* Rh3Zn2Sn (P-3m1): r²SCAN superconducting temperature at other mu star (0.10) 0.00 K, superconducting temperature at other mu star (0.16) 0.00 K
* Ca2Ni12P7 (P-6): r²SCAN superconducting temperature at other mu star (0.10) 2.4 K, superconducting temperature at other mu star (0.16) 0.75 K
* LaZr2Pd9 (P4/mmm): r²SCAN superconducting temperature at other mu star (0.10) 0.00 K, superconducting temperature at other mu star (0.16) 0.00 K
* NbPt2 (Immm): r²SCAN superconducting temperature at other mu star (0.10) 1.0 K, superconducting temperature at other mu star (0.16) 0.18 K
* BaSn (Cmcm): r²SCAN superconducting temperature at other mu star (0.10) 0.00 K, superconducting temperature at other mu star (0.16) 0.00 K
* ZrCu2Zn (Fm-3m): r²SCAN superconducting temperature at other mu star (0.10) 0.16 K, superconducting temperature at other mu star (0.16) 0.00 K
* YPt2In (P63/mmc): PBEsol with spin–orbit coupling superconducting temperature at other mu star (0.10) 0.68 K, superconducting temperature at other mu star (0.16) 0.12 K
* hafnium tin carbide MAX phase (P6_3/mmc): r²SCAN superconducting temperature at other mu star (0.10) 0.90 K, superconducting temperature at other mu star (0.16) 0.16 K
* yttrium tritelluride (Cmcm): PBEsol with spin–orbit coupling superconducting temperature at other mu star (0.10) 0.21 K, superconducting temperature at other mu star (0.16) 0.00 K
* Sc5GeS4 (I4/m): r²SCAN superconducting temperature at other mu star (0.10) 1.0 K, superconducting temperature at other mu star (0.16) 0.14 K
* tetragonal zirconium trialuminide: r²SCAN superconducting temperature at other mu star (0.10) 0.00 K, superconducting temperature at other mu star (0.16) 0.00 K
* Cu3Al (P63/mmc): r²SCAN superconducting temperature at other mu star (0.10) 0.00 K, superconducting temperature at other mu star (0.16) 0.00 K
* Hf2AlN MAX phase: r²SCAN superconducting temperature at other mu star (0.10) 0.27 K, superconducting temperature at other mu star (0.16) 0.00 K
* Hf6Al2N (Fm-3m): r²SCAN superconducting temperature at other mu star (0.10) 11 K, superconducting temperature at other mu star (0.16) 7.2 K
* Y2NiCu (Amm2): r²SCAN superconducting temperature at other mu star (0.10) 0.11 K, superconducting temperature at other mu star (0.16) 0.00 K
* CaPdZnSi2 (I-4m2): r²SCAN superconducting temperature at other mu star (0.10) 0.00 K, superconducting temperature at other mu star (0.16) 0.00 K
* Pd3Tl2S2 (R-3m): r²SCAN superconducting temperature at other mu star (0.10) 0.55 K, superconducting temperature at other mu star (0.16) 0.12 K
* Ti3CuO (Cmcm): r²SCAN superconducting temperature at other mu star (0.10) 3.6 K, superconducting temperature at other mu star (0.16) 1.4 K
* NiAs-type CuSn: r²SCAN superconducting temperature at other mu star (0.10) 0.19 K, superconducting temperature at other mu star (0.16) 0.00 K
* Sc2TiN3 (I4/mmm): r²SCAN superconducting temperature at other mu star (0.10) 2.6 K, superconducting temperature at other mu star (0.16) 0.53 K
* SrPtGe (P213): PBEsol with spin–orbit coupling superconducting temperature at other mu star (0.10) 0.00 K, superconducting temperature at other mu star (0.16) 0.00 K
* Ba3GaGe3 (Imm2): r²SCAN superconducting temperature at other mu star (0.10) 2.9 K, superconducting temperature at other mu star (0.16) 1.5 K
* MgPt5As (P4/mmm): r²SCAN superconducting temperature at other mu star (0.10) 0.00 K, superconducting temperature at other mu star (0.16) 0.00 K
* HfTa2 (P6_3/mmc): PBEsol with spin–orbit coupling superconducting temperature at other mu star (0.10) 4.3 K, superconducting temperature at other mu star (0.16) 2.2 K
* LuCoC2 (Amm2): r²SCAN superconducting temperature at other mu star (0.10) 0.27 K, superconducting temperature at other mu star (0.16) 0.00 K
* Ca2Pt3Si (R-3m): r²SCAN superconducting temperature at other mu star (0.10) 1.5 K, superconducting temperature at other mu star (0.16) 0.38 K
* NiIrZn2 (P4/mmm): r²SCAN superconducting temperature at other mu star (0.10) 0.00 K, superconducting temperature at other mu star (0.16) 0.00 K
* C49 zirconium disilicide: r²SCAN superconducting temperature at other mu star (0.10) 0.00 K, superconducting temperature at other mu star (0.16) 0.00 K
* LaAl2Ge2 (P-3m1): r²SCAN superconducting temperature at other mu star (0.10) 0.43 K, superconducting temperature at other mu star (0.16) 0.00 K
* C15 LaPt2 (Fd-3m): PBEsol with spin–orbit coupling superconducting temperature at other mu star (0.10) 0.00 K, superconducting temperature at other mu star (0.16) 0.00 K
* SrAu2Al2 (P4/nmm): r²SCAN superconducting temperature at other mu star (0.10) 1.2 K, superconducting temperature at other mu star (0.16) 0.37 K
* HfTe4 (P4/mcc): PBEsol with spin–orbit coupling superconducting temperature at other mu star (0.10) 0.00 K, superconducting temperature at other mu star (0.16) 0.00 K